Calculated properties

TaNb5V2C4 (space group Pm, no. 6), neutral vanadium vacancy (site 1 of 2), 24-atom host supercell, chemical potentials taken from the elemental phases by DFT-PBEsol -> energy of formation 4.57 eV
KCrOsO6(11-20) surface (space group P312, no. 149), film 7.6 angstroms in thickness by DFT-HSE06 (remark: not the ground state) -> largest atomic spin magnetic moment 1.832 μ_B